Calculated properties

When a 5-atom Mo cluster on Rh(111) (lowest flat-lying form) is calculated with PBEsol, the shortest Mo-Mo distance within the cluster is 2.31 Å, the shortest distance to a surface Rh atom is 2.46 Å, the net Bader charge on the cluster is 1.87 e, the net Hirshfeld spin moment on the cluster is 0.0 μB and the adhesion energy against the free cluster frozen in this shape (positive if bound) is 17.78 eV. When off-center F on Ru's site in RuAl (Pm-3m) is calculated with r²SCAN + defect scattering theory (remark: not checked against measurements), the residual resistivity in the dilute limit is 9.55 μΩ cm per at.%. We ran r²SCAN+rVV10 on 6-atom Ti cluster on the Mo(110) surface (unreacted on the surface) (remark: this method missed its lab check) and found that its energy of the heaped or upright form less the flat-lying form is 1.88 eV. When an O atom (bonded to 1 In, 1 Ga and 1 Zn; 3.24 Å from the defect) at an O vacancy (charge 0; the missing O was bonded to 2 Ga and 1 Zn; nearest metals In at 2.1 Å, Zn at 2.1 Å, Ga at 2.2 Å, Ga at 2.9 Å and In at 3.2 Å) in InGaZnO₄ in the amorphous phase is calculated with r²SCAN (remark: not checked against measurements; a learned potential made the glass; with the core hole its sign may differ), the initial-state O 1s binding-energy shift (relative to its element's mean in the defect-free film) is -0.07 eV and the initial-state O 1s binding-energy shift (relative to the same atom without the defect) is 0.04 eV. We ran RPBE//rev-vdW-DF2 on CH₃ adspecies on the Al termination of Al₃Ti(110) (remark: the same calculation in rev-vdW-DF2 missed its lab check on binding energies) and found that its harmonic free energy of adsorption at 10 Pa (200 °C) is -0.48 eV, its harmonic free energy of adsorption at 10 Pa (300 °C) is -0.26 eV and its harmonic free energy of adsorption at 10 Pa (400 °C) is -0.05 eV. We ran LDA on Y/Nb co-substituted ZrO₂ (monoclinic, P21/c) with cation fractions of 6.25% and 6.25%, respectively (ε_xx = ε_yy = 0% referred to the polar phase's (001) plane, this phase's own lowest-energy orientation, one SQS realization, Zr₂₈Y₂Nb₂O₆₄) (remark: not checked against measurements) and found that its mean static permittivity (at fixed strain) is 20.1, its static permittivity normal to the film (at fixed strain, with its long axis along the film's normal and its twofold axis in the film's plane) is 16.4, its mean optical permittivity is 5.38, its lowest principal static permittivity (at fixed strain) is 16.2, its middle principal static permittivity (at fixed strain) is 21.5 and its highest principal static permittivity (at fixed strain) is 22.7. When the gas-phase abstraction Cu(iPr-amd) + CH3 → Cu(CH3CH(CH3)NC(CH3)NC(CH3)CH3) + CH4 (iPr-amd: N,N'-diisopropylacetamidinate) is calculated with transition-state theory with Eckart tunneling on PW6B95-D3(BJ)//ωB97X-D3(BJ) (remark: not checked against measurements; overstated, as the saddle lies below the reactants), the log10 of the rate constant in cm³ molecule⁻¹ s⁻¹ (100 °C, high-pressure limit) is -9.3, the log10 of the rate constant in cm³ molecule⁻¹ s⁻¹ (200 °C, high-pressure limit) is -9.5, the log10 of the rate constant in cm³ molecule⁻¹ s⁻¹ (300 °C, high-pressure limit) is -10.0 and the log10 of the rate constant in cm³ molecule⁻¹ s⁻¹ (400 °C, high-pressure limit) is -10.4. We ran LAK on r²SCAN geometries on an O atom (neighbours Ga at 1.84 Å (which has 3 O), Ga at 1.98 Å (5 O), Zn at 1.98 Å (4 O); 2.78 Å from the defect) at an O vacancy holding one H (charge 0; as H on metal; the missing O was bonded to 2 Ga and 1 Zn; nearest metals Ga at 1.6 Å, Ga at 2.0 Å, Zn at 2.2 Å, Ga at 3.3 Å and Ga at 3.5 Å) in amorphous Ga-Zn mixed oxide with a molar Ga-to-Zn ratio of 1:1 (remark: not checked against measurements; a learned potential made the glass; it may ionize in a larger cell; this form is never the stable one in HSE06) and found that its isotropic ¹⁷O hyperfine coupling is -79.0 MHz, its principal ¹⁷O hyperfine value (smallest in size) is -67.0 MHz, its principal ¹⁷O hyperfine value (middle in size) is -67.0 MHz and its principal ¹⁷O hyperfine value (largest in size) is -104 MHz. When the gas-phase reaction HfCl4 + H2S → HfCl3(SH) + HCl is calculated with PBE0-D3(BJ) (remark: not checked against measurements), the reaction enthalpy at 298 K is 62.6 kJ/mol and the reaction entropy at 298 K and 1 bar is 19 J/(mol K). When the gas-phase reaction GaI3 → GaI2 + I is calculated with CCSD(T)//PBE0-D3(BJ) (remark: not checked against measurements), the bond dissociation enthalpy at 298 K is 272.1 kJ/mol. When the reaction Mo(CO)6 → Mo(CO)5* + CO (neutral ligand's displacement) on β-Si₃N₄(0001) bearing 6.0 NH₂ groups and 6.0 NH groups per nm² (1.50 nm² surface cell) is calculated with transition-state theory on r²SCAN+rVV10 (remark: not checked against measurements), the log10 of the rate constant of crossing the barrier in s⁻¹ (from the adsorbed state, 300 °C) is 0.6 and the log10 of the rate constant of crossing the barrier in s⁻¹ (from the adsorbed state, 400 °C) is 2.4. When a Zn atom (bonded to 4 O at 1.90 to 2.09 Å) in amorphous In-Ga-Zn oxide (In:Ga:Zn = 1:1:2) (defect-free, quenched sample 5) is calculated with r²SCAN with semicore states (remark: such values missed their lab check; a learned potential made the glass), the quadrupole coupling C_Q of ⁶⁷Zn is 24.1 MHz. When a two-atom system of uncharged W and Tl in free space (lowest-energy state found, with respect to the isolated atoms) is calculated with scalar-relativistic CCSD(T) (remark: not checked against measurements; lacks spin-orbit coupling, which matters here), the interaction energy (2.6 Å apart) is -1.714 eV. When interstitial N diffusion in HfO₂ (hafnium(IV) oxide) (Pca2₁) (path: the lowest for long-range travel along one line, charge -3) is calculated with PBEsol (remark: depends on the cell's size; not checked against measurements), the migration barrier is 1.27 eV. We ran ωB97X-D3(BJ) on the gas-phase abstraction RhH(CO)4 + CH3 → Rh(CO)4 + CH4 and found that its activation entropy at 298 K and 1 bar (from separated reactants, doublet path) is -115.7 J/(mol K) and its zero-point contribution to the activation enthalpy (from separated reactants, doublet path) is 3.6 kJ/mol. We ran LC-ωPBE-D3(BJ)/SMD//B3LYP-D4 on the aqueous oxidation of the Si-Si bond of SiH(GeH3)(SiH3)-SiH3 (a cluster model of SiGe) by HO2⁻ (3 further explicit waters, etchant at 1 mol/L, an alternative to the lowest path found, multistep oxidation) (remark: this method missed its lab check) and found that its Gibbs energy barrier at 25 °C (largest rise from the reactants or any minimum reached first) is 88.9 kJ/mol.